Calculated properties

Crystal  System  Functional  Remark  Result
amorphous HfO<sub>2</sub> with 6.7 OH/nm²  reaction O-H* + Hf(OtBu)4 → O-Hf(OtBu)3* + tBuOH (Hf(OtBu)4 = tetrakis(tert-butoxo)hafnium) at a full inhibitor layer of (dimethylamino)trimethylsilane (bound by SiMe3(NMe2) + H* → SiC3H9* + C2H7N; 2.5 per nm²), 1.19 nm² supercell  r²SCAN+rVV10  not checked against measurements; a surface atom is drawn up, over an unknown barrier; an unconfirmed saddle; crowded by its periodic images; one patch of a glass that a learned potential made; the top may be a constrained point on the way into the layer  transition-state energy relative to the adsorbed state 1.49 eV
TiN(111), with a full layer of O in the places of the next N, and H on one O in three, carrying the product of O-H* + RuCpEt(CO)2 → O-RuEt(CO)2* + CpH  H2 adsorbed, 10 Pa gas pressure, 0.93 nm² cell  transition-state theory on r²SCAN+rVV10  not checked against measurements; the precursor's own reaction is doubtful  log10 of the equilibrium fractional coverage of the molecular (non-dissociated) precursor state at 250 °C, ignoring its reactions -7.7
amorphous SiO2 with 4.1 OH per nm²  Co(CO)3(NO) adsorbed on a full inhibitor layer of (dimethylamino)trimethylsilane (bound by SiMe3(NMe2) + H* → SiC3H9* + C2H7N; 2.8 per nm²), 1.45 nm² cell, gas at 10 Pa  transition-state theory on optB88-vdW//r²SCAN+rVV10  not checked against measurements; one patch of a glass that a learned potential made; the slab has a lower form; with estimated vibrations  log10 of the equilibrium fractional coverage of the molecular (non-dissociated) precursor state at 250 °C, ignoring its reactions -7.5
W (110), bare  reaction [C4H9S]* + Hf(NEtMe)4 → NEtMe* + [C4H9S]Hf(NEtMe)3 (Hf(NEtMe)4 = tetrakis(ethylmethylamido)hafnium) at a full inhibitor layer of butanethiol (bound by BuSH → C4H9S* + ½ H2; 6.1 per nm²), less one molecule per cell,, 1.48 nm² supercell  optB88-vdW//r²SCAN+rVV10  not checked against measurements; from a constrained structure, not a true saddle; the reference layer relaxed to a lower form  apparent barrier (transition state vs. separated reactants) 7.12 eV; transition-state energy relative to the adsorbed state 8.08 eV
bare Ru(0001)  reaction Ru(tmm)(CO)3 → Ru(tmm)(CO)2* + CO* (Ru(tmm)(CO)3 = tricarbonyl(trimethylenemethane)ruthenium) at a full inhibitor layer of benzoic acid (bound by PhCOOH → C7H5O2* + ½ H2; 1.9 per nm²), less one molecule per cell,, 1.57 nm² cell, gas at 10 Pa  transition-state theory on r²SCAN+rVV10  not checked against measurements; from a constrained structure, not a true saddle; the product can fall back, so it assumes a further step that takes 1 s; with estimated vibrations  log10(r<sub>net</sub> / s⁻¹) per site at 150 °C, competing reactions neglected 1.2; log10(r<sub>net</sub> / s⁻¹) per site at 250 °C, competing reactions neglected 1.0; log10(r<sub>net</sub> / s⁻¹) per site at 350 °C, competing reactions neglected 0.8
(0001)-oriented β-Si<sub>3</sub>N<sub>4</sub> surface functionalized with chlorine at 6.0 atoms/nm² and NH at 6.0 groups/nm²  reaction Cl* + Hf(NEtMe)4 → NEtMe* + HfCl(NEtMe)3 (Hf(NEtMe)4 = tetrakis(ethylmethylamido)hafnium), 10 Pa gas pressure, 1.50 nm² cell  transition-state theory on HSE06-D3(BJ)//r²SCAN+rVV10  r2SCAN+rVV10 missed its lab check on sticking probabilities  Arrhenius parameter E<sub>a</sub> for the rate constant from the adsorbed state at 250 °C 2.55 eV; lg(k/s⁻¹) for the reaction starting from the adsorbed state, 250 °C -16.3; log10 of the backward rate constant (s⁻¹) at 250 °C -22.1; log10 of the fraction of impinging molecules that react at 250 °C -28.5
Cu (100), bare  reaction [C4H9S]* + Ru(EtCp)2 → EtCp* + [C4H9S]Ru(EtCp) (Ru(EtCp)2 = bis(ethylcyclopentadienyl)ruthenium) at a full inhibitor layer of butanethiol (bound by BuSH → C4H9S* + ½ H2; 5.9 per nm²), 10 Pa gas pressure, 1.01 nm² cell  transition-state theory on optB88-vdW//r²SCAN+rVV10  not checked against measurements; a surface atom is drawn up, over an unknown barrier; an inhibitor lifts off the surface, over an unknown barrier; crowded by its periodic images; from a constrained structure, not a true saddle; the final products' energy is unknown; with estimated vibrations  log10(r<sub>net</sub> / s⁻¹) per site at 150 °C, competing reactions neglected -42.6; log10(r<sub>net</sub> / s⁻¹) per site at 250 °C, competing reactions neglected -34.6; log10(r<sub>net</sub> / s⁻¹) per site at 350 °C, competing reactions neglected -29.1
Si(100)-(2×1), with one NH2 and one H on each dimer, and every NH2 on the same side of the row  reaction Si-H* + Ru(tmm)(CO)3 → Si-Ru(CO)3(tmm·H)* (Ru(tmm)(CO)3 = tricarbonyl(trimethylenemethane)ruthenium) at a full inhibitor layer of butanethiol (bound by BuSH + NH2* → C4H9S* + NH3; 3.4 per nm²), less one molecule per cell,, 1.18 nm² cell, gas at 10 Pa  transition-state theory on rev-vdW-DF2//r²SCAN+rVV10  not checked against measurements; its electronic state is in doubt; the product can fall back, so it assumes a further step that takes 1 s; with estimated vibrations  log10(r<sub>net</sub> / s⁻¹) per site at 150 °C, competing reactions neglected -15.1; log10(r<sub>net</sub> / s⁻¹) per site at 250 °C, competing reactions neglected -14.3; log10(r<sub>net</sub> / s⁻¹) per site at 350 °C, competing reactions neglected -14.3